[DFT (r2SCAN)] TaPtSi [P-62m]: formation energy per atom = -0.7 eV/atom
[DFT (r2SCAN)] CsAcPtO3 [C2/m]: electron DOS mass mde = 1.8 mₑ, conduction-band effective DOS at 300 K = 5.9e+19 cm⁻³, energy separation to the next conduction band = 0.11 eV, mh = 2.6 mₑ, valence band DOS mass = 6.2 mₑ, hole effective density of states (Nv) at 300 K = 3.9e+20 cm⁻³
[r²SCAN shifted to the HSE06 gap] Ba6Mg11F34 [P-1]: direct absorption onset at α = 1 μm⁻¹ = 9.62 eV, calculated absorption onset energy minus bandgap = 0.58 eV, direct absorption onset at α = 10 μm⁻¹ = 10.33 eV, direct-transition absorption coefficient α(589 nm) = 0.00 per μm, photovoltaic efficiency limit of a 0.5 μm film from direct optical transitions = 0.0 %
[r²SCAN+U+rVV10] Cd5MnBr12 [C2/m]: valence band DOS mass = 9.1 mₑ, hole effective density of states (Nv) at 300 K = 6.9e+20 cm⁻³, VB1–VB2 splitting in the spin channel of the VBM = 0.00 eV
[r²SCAN+U+rVV10 shifted to the HSE06 gap] Rb2MnBr4 [I4/mmm]: refractive index at 589 nm (E ⊥ c) = 1.78, refractive index along the c axis at 589 nm = 1.77
[DFT (r2SCAN)] Ga2(HPO3)3·4H2O [P21]: formation energy per atom = -1.5 eV/atom
[DFT (r2SCAN)] SrSnO3 [P21/m], 119Sn Mössbauer parameters: Sn isomer shift δ (vs. CaSnO3 or SnO2) = 0.52 mm/s, Sn Mössbauer ΔEQ = 2.01 mm/s, electric field gradient Vzz at Sn = -24.3 ×10²¹ V/m², ηQ(Sn) = 0.01
[DFT (r2SCAN)] FeCo2 [Cmcm]: number of 3d electrons per iron atom in filled states = 6.7, barycentre of the filled part of the Fe 3d band referenced to the Fermi energy = -3.21 eV, number of 3d electrons per cobalt atom in filled states = 7.7, barycentre of the filled part of the Co 3d band referenced to the Fermi energy = -3.19 eV
[DFT (r2SCAN)] Hf6AuSn [Pm-3], 197Au Mössbauer spectrum: Au Mössbauer ΔEQ = 0.00 mm/s
[DFT (r2SCAN)] SrSO4 [Cmcm]: C11 = 120 GPa, C12 = 27.5 GPa, C13 = 9.5 GPa, C22 = 140 GPa, C23 = 24.0 GPa, C33 = 139 GPa
[DFT (r2SCAN)] Mg4PtSi2 [R-3m]: C11 = 112 GPa, C12 = 46.7 GPa, C13 = 32.0 GPa, C33 = 174 GPa, C44 = 33.5 GPa, C14 = -1.3 GPa
[r²SCAN+rVV10] BaSn3Sb2 [C2/m]: nearest-neighbour bond length d(Sn–Sb) = 2.90 angstrom, nearest-neighbour spacing d(Sn–Sn) = 3.04 angstrom, nearest-neighbour bond length d(Ba–Sb) = 3.54 angstrom
[hybrid DFT (HSE06)] KSrTiF6 [Imma]: largest magnitude of the magnetisation integrated over one Ti-centred atomic sphere = 0.71 Bohr magnetons
[DFT (r2SCAN)] Mo5Ge3C [P63/mcm]: DOS at EF = 0.65 per eV per atom
[DFT (r2SCAN)] Mn3NiPt12 [P4/mmm]: formation energy per atom = -0.4 eV/atom
[DFT (r2SCAN)] VSbO4 [I41md]: size of the Sb NMR quadrupolar coupling CQ = 66.9 MHz, frequency of the uppermost Sb NQR line = 18.6 MHz